MACE-MPA-0 (machine-learned potential) run on BaCaZnSe₃ (Cm, no. 8) finished: E_f = -1.51 eV atom⁻¹